Computed values

According to r2SCAN meta-GGA, Ag$_2$Au$_9$Al$_4$ (space group P$\bar{3}$m1, no. 164) has a mean Bader charge on silver atoms of 0.18 e, a mean Bader charge on gold atoms of -0.89 e and a mean Bader charge on aluminum atoms of 1.91 e.